Simulation summary

At the PBE0-D3(BJ) on r2SCAN+rVV10 geometries level, the reaction Ta-O + H2S → Ta-SH + H-O of one molecule with one Ta-O bond in Ta2O5 (amorphous) (attack at the Ta of one TaO6 unit, 1.87 Å bond taken as typical, leaving O shared by 2 Ta with a bridging angle of 135°) (remark: a learned potential made the glass; the molecule splits at another bond first; the attacked bond doesn't fully break) shows a calculated gap of the cell at Γ (in the product) of 4.79 eV. At the r2SCAN+rVV10 level, the reaction Si-O + H2S → Si-SH + H-O of one molecule with one Si-O bond in La2Si2O7 (amorphous) (attack on Si with 4 O ligands, at one bond of length 1.61 Å selected for a low TS, leaving O attached to 1 Si and 2 La at 99° and 109° relative to the bond) (remark: a learned potential made the glass) shows a calculated gap of the cell at Γ (before the molecule comes) of 4.90 eV and a calculated gap of the cell at Γ (with the molecule beside it, before it reacts) of 4.80 eV. According to PBE0-D3(BJ) on r2SCAN+rVV10 geometries, the reaction La-O + H2 → La-H + H-O of one molecule with one La-O bond in LaAlO3 (amorphous) (for a single typical 2.64 Å bond, target La 7-fold coordinated by O, leaving O attached to 2 Al and 1 La at 92° and 113° to the bond) (remark: a learned potential made the glass; the attacked bond doesn't fully break) has a calculated gap of the cell at Γ (at the transition state) of 4.87 eV and a calculated gap of the cell at Γ (in the product) of 5.46 eV. According to PBE0-D3(BJ) on r2SCAN+rVV10 geometries, the reaction P=O + H2 → P(H)-OH of one molecule with one P=O bond in phosphosilicate glass with one P to eight Si (modelled as Si32P4O74) (at one 1.45 Å bond picked as typical, with the attacked P bonded to O at 1.45, O at 1.55, O at 1.58 and O at 1.58 Å, and the double bond's O to 1 P) (remark: the glass is a bond-switching model) has a calculated gap of the cell at Γ (before the molecule comes) of 7.51 eV, a calculated gap of the cell at Γ (with the molecule beside it, before it reacts) of 7.56 eV, a calculated gap of the cell at Γ (at the transition state) of 6.21 eV and a calculated gap of the cell at Γ (in the product) of 7.48 eV. At the PBE0-D3(BJ) on r2SCAN+rVV10 geometries level, the reaction Ga-O + HCl → Ga-Cl + H-O of one molecule with one Ga-O bond in amorphous Ga2O3 (at one 1.84 Å bond picked for a low transition state, with the attacked Ga bonded to 4 O, and the leaving O to 3 Ga at angles of 94° and 118° to the bond) (remark: a learned potential made the glass) shows a calculated gap of the cell at Γ (before the molecule comes) of 4.58 eV. At the PBE0-D3(BJ) on r2SCAN+rVV10 geometries level, the reaction W-O + H2S → W-SH + H-O of one molecule with one W-O bond in WO3 (amorphous) (at one 1.7 Å bond picked for a low transition state, with the attacked W bonded to 4 O, and the leaving O to 1 W) (remark: a learned potential made the glass; its cells are open ones, with large voids; the attacked bond doesn't fully break) shows a calculated gap of the cell at Γ (at the transition state) of 3.53 eV and a calculated gap of the cell at Γ (in the product) of 3.53 eV. At the PBE0-D3(BJ) on r2SCAN+rVV10 geometries level, the reaction P-O + HBr → P-Br + H-O of one molecule with one P-O bond in BPSG dielectric containing three boron and two phosphorus atoms per 14 silicon atoms (represented by Si28B6P4O75) (at one 1.56 Å bond selected for a low transition-state energy, attacked P coordinated by 4 O, leaving O by 1 B and 1 P, P–O–B angle 110°) (remark: the glass is a bond-switching model) shows a calculated gap of the cell at Γ (before the molecule comes) of 7.63 eV and a calculated gap of the cell at Γ (in the product) of 6.89 eV. According to PBE0-D3(BJ) on r2SCAN+rVV10 geometries, the reaction Si-O + H2S → Si-SH + H-O of one molecule with one Si-O bond in organosilicate glass (SiCOH) with one methyl group to each Si (modelled as Si22C22O33H66) (at one 1.64 Å bond picked for a low transition state, with the attacked Si bonded to 3 O and 1 C, and the leaving O to 2 Si at an angle of 127° to the bond) (remark: the glass is a bond-switching model) has a calculated gap of the cell at Γ (before the molecule comes) of 7.60 eV, a calculated gap of the cell at Γ (with the molecule beside it, before it reacts) of 7.08 eV, a calculated gap of the cell at Γ (at the transition state) of 6.59 eV and a calculated gap of the cell at Γ (in the product) of 7.22 eV. According to PBE0-D3(BJ) on r2SCAN+rVV10 geometries, the reaction Zr-O + HCl → Zr-Cl + H-O of one molecule with one Zr-O bond in Zr2Al2O7 (amorphous) (single typical site, bond length 2.32 Å, first shell of target Zr: 8 O, of leaving O: 2 Al and 2 Zr, angles to the bond at O: 95°, 97°, 107°) (remark: a learned potential made the glass; the molecule falls apart with no barrier; the attacked bond doesn't fully break) has a calculated gap of the cell at Γ (in the product) of 5.98 eV. According to PBE0-D3(BJ) on r2SCAN+rVV10 geometries, the reaction As-Se + HCl → As-Cl + H-Se of one molecule with one As-Se bond in amorphous As2Se3 (at one 2.41 Å bond picked as typical, with the attacked As bonded to 3 Se, and the leaving Se to 2 As at an angle of 93° to the bond) (remark: a learned potential made the glass; the highest of 2 saddles) has a calculated gap of the cell at Γ (at the transition state) of 2.58 eV. According to PBE0-D3(BJ) on r2SCAN+rVV10 geometries, the reaction Si-O + HBr → Si-Br + H-O of one molecule with one Si-O bond in FSG dielectric (SiOF) with [F] = 7 at.% (Si36F8O68) (single site chosen for a low-energy product: bond length 1.63 Å, Si under attack with 4 O neighbors, departing O with 2 Si neighbors and a bond angle of 128°) (remark: the glass is a bond-switching model; the highest of 2 saddles) has a calculated gap of the cell at Γ (at the transition state) of 5.20 eV. At the PBE0-D3(BJ) on r2SCAN+rVV10 geometries level, the reaction Si-O + NH3 → Si-NH2 + H-O of one molecule with one Si-O bond in amorphous Hf2Si2O5N2 (at one 1.61 Å bond picked for a low transition state, with the attacked Si bonded to 3 O and 1 N, and the leaving O to 1 Si and 1 Hf at an angle of 166° to the bond) (remark: a learned potential made the glass) shows a calculated gap of the cell at Γ (before the molecule comes) of 4.85 eV and a calculated gap of the cell at Γ (with the molecule beside it, before it reacts) of 4.88 eV. At the PBE0-D3(BJ) on r2SCAN+rVV10 geometries level, the reaction Si-O + H2S → Si-SH + H-O of one molecule with one Si-O bond in HfSiO4 (amorphous) (for a representative 1.65 Å bond between the Si under attack (bound to 4 O) and the leaving-group O (bound to 1 Si and 2 Hf, at 95° and 127° to the bond)) (remark: a learned potential made the glass) shows a calculated gap of the cell at Γ (before the molecule comes) of 6.71 eV. At the PBE0-D3(BJ) on r2SCAN+rVV10 geometries level, the reaction Ge-O + HBr → Ge-Br + H-O of one molecule with one Ge-O bond in amorphous GeO2 (at one 1.74 Å bond picked as typical, with the attacked Ge bonded to 4 O, and the leaving O to 2 Ge at an angle of 127° to the bond) (remark: a learned potential made the glass; the attacked bond doesn't fully break; a higher saddle may lie on the way) shows a calculated gap of the cell at Γ (at the transition state) of 4.35 eV. At the PBE0-D3(BJ) on r2SCAN+rVV10 geometries level, the reaction Si-H + HCl → Si-Cl + H2 of one molecule with one Si-H bond in a-Si:H with 10 at.% H (H12Si108 model) (at one representative 1.5 Å bond, attacked Si with bond lengths Si–H 1.50 Å and Si–Si 2.38, 2.39 and 2.41 Å, leaving H bonded to 1 Si) (remark: a learned potential made the glass) shows a calculated gap of the cell at Γ (before the molecule comes) of 2.23 eV, a calculated gap of the cell at Γ (with the molecule beside it, before it reacts) of 2.24 eV, a calculated gap of the cell at Γ (at the transition state) of 2.27 eV and a calculated gap of the cell at Γ (in the product) of 2.24 eV. According to PBE0-D3(BJ) on r2SCAN+rVV10 geometries, the reaction Ge-S + HBr → Ge-Br + H-S of one molecule with one Ge-S bond in GeS2 (amorphous) (one site chosen for a low-lying TS, d(Ge–S) = 2.21 Å, ∠Ge–S–Ge = 99°, 4 S on the attacked Ge, 2 Ge on the leaving S) (remark: a learned potential made the glass) has a calculated gap of the cell at Γ (before the molecule comes) of 3.29 eV and a calculated gap of the cell at Γ (with the molecule beside it, before it reacts) of 3.33 eV. According to PBE0-D3(BJ) on r2SCAN+rVV10 geometries, the reaction Ge-Ge + H2O → Ge-OH + H-Ge of one molecule with one Ge-Ge bond in amorphous GeSe (at one 2.56 Å bond picked as typical, with the attacked Ge bonded to 1 Se and 2 Ge, and the leaving Ge to 1 Se and 3 Ge at angles of 98°, 128° and 132° to the bond) (remark: a learned potential made the glass; the attacked bond doesn't fully break) has a calculated gap of the cell at Γ (at the transition state) of 1.77 eV and a calculated gap of the cell at Γ (in the product) of 1.80 eV. According to r2SCAN+rVV10, the reaction B-N + H2S → B-SH + H-N of one molecule with one B-N bond in amorphous BN with sp² bonding (attack on B bonded to 3 N, cleaving one typical 1.42 Å bond to N that links 3 B, at 102° and 115° to that bond) (remark: the glass is a bond-switching model; the attacked bond doesn't fully break) has a calculated gap of the cell at Γ (at the transition state) of 2.36 eV and a calculated gap of the cell at Γ (in the product) of 2.21 eV. At the PBE0-D3(BJ) on r2SCAN+rVV10 geometries level, the reaction Y-O + H2 → Y-H + H-O of one molecule with one Y-O bond in Y2O3 (amorphous) (single reaction site picked for a low TS: breaking bond 2.29 Å, first shell of attacked Y 6 O, first shell of leaving O 3 Y, angles to the bond at leaving atom 104° and 151°) (remark: a learned potential made the glass; the attacked bond doesn't fully break) shows a calculated gap of the cell at Γ (at the transition state) of 5.99 eV and a calculated gap of the cell at Γ (in the product) of 5.71 eV. At the r2SCAN+rVV10 level, the reaction In-O + H2S → In-SH + H-O of one molecule with one In-O bond in amorphous In2O3 (at one 2.12 Å bond picked for a low transition state, with the attacked In bonded to 6 O, and the leaving O to 3 In at angles of 93° and 102° to the bond) (remark: a learned potential made the glass; the molecule falls apart with no barrier) shows a calculated gap of the cell at Γ (in the product) of 0.95 eV. At the PBE0-D3(BJ) on r2SCAN+rVV10 geometries level, the reaction La-O + H2O → La-OH + H-O of one molecule with one La-O bond in amorphous La2O3 (at one 2.35 Å bond picked as typical, with the attacked La bonded to 6 O, and the leaving O to 4 La at angles of 92°, 100° and 159° to the bond) (remark: a learned potential made the glass) shows a calculated gap of the cell at Γ (before the molecule comes) of 5.65 eV. According to PBE0-D3(BJ) on r2SCAN+rVV10 geometries, the reaction La-O + HF → La-F + H-O of one molecule with one La-O bond in La2Hf2O7 (amorphous) (single reaction site chosen for low E_product, 2.28 Å bond, first shell of attacked La: 7 O, of leaving O: 3 La, θ at O = 91° and 147° relative to the bond) (remark: a learned potential made the glass; the molecule falls apart with no barrier) has a calculated gap of the cell at Γ (in the product) of 6.09 eV. According to PBE0-D3(BJ) on r2SCAN+rVV10 geometries, the reaction Si-O + NH3 → Si-NH2 + H-O of one molecule with one Si-O bond in amorphous ZrSiO4 (at one 1.64 Å bond picked for a low transition state, with the attacked Si bonded to 4 O, and the leaving O to 1 Si and 2 Zr at angles of 100° and 137° to the bond) (remark: a learned potential made the glass) has a calculated gap of the cell at Γ (before the molecule comes) of 6.17 eV, a calculated gap of the cell at Γ (with the molecule beside it, before it reacts) of 6.06 eV, a calculated gap of the cell at Γ (at the transition state) of 6.18 eV and a calculated gap of the cell at Γ (in the product) of 6.15 eV. At the PBE0-D3(BJ) on r2SCAN+rVV10 geometries level, the reaction Zn-O + HCl → Zn-Cl + H-O of one molecule with one Zn-O bond in InGaZnO4 (amorphous) (single representative site, bond length 1.95 Å, nearest neighbors 4 O for the attacked Zn and 2 Zn and 2 In for the leaving O, whose other bonds lie at 93°, 93° and 127° to the breaking bond) (remark: a learned potential made the glass) shows a calculated gap of the cell at Γ (before the molecule comes) of 3.34 eV.